Calculated properties

Crystal  Space group  Case  Functional  Remark  Result
Be2CdZn2Se5  R3m  neutral Be interstitial, 40-atom cell  r2SCAN0+SOC  -  theoretical energy of the lowest unoccupied state relative to the highest occupied state 1.832 eV
BaLaZn₂Si₂  P-3m1, No. 164  -  TM  -  density of states within about 0.2 eV of the Fermi energy 0.613 states/eV per atom
NaSrCuF₆  P312, No. 149  neutral V_{F} center, 27-atom cell, μi = μi(pure element)  SevenNet-l3i5 (machine-learned potential)  -  defect formation enthalpy ΔHf 1.80 eV
Pt₇Ge  Fm-3m, No. 225  neutral V_{Pt} center (next to 2 Ge and 10 Pt), supercell size: 32 atoms, chemical potential limit: Ge-rich  vdW-DF-cx  doubtful: it includes the strain energy of another functional's geometry  defect formation enthalpy ΔHf 1.03 eV
TiPd6In  P4/mmm  Nb substituting for Ti, 1 in 4  MACE-MPA-0 (machine-learned potential)  -  ΔE_sub 0.62 eV
(001)-oriented TiTaB₃ surface  Cmcm, No. 63  9.2 Å thick layer  hybrid DFT (HSE06)  -  vacuum work function 4.32 eV
CaHgO₂  P6₃/mmc, No. 194  -  DFT (PBEsol)  -  elastic stiffness coefficient c13 56.51 GPa; elastic stiffness coefficient c33 257.1 GPa; elastic stiffness coefficient c44 4.35 GPa; ν (Hill average) 0.388
Ca₃MgIn₄  P4/mmm, No. 123  -  DFT (r2SCAN)  -  unit-cell parameter a 3.757 Å; cell length c 15.18 Å; calculated density 4.678 g/cm³; mean nearest-neighbour distance 3.223 Å; min. internuclear distance 3.097 Å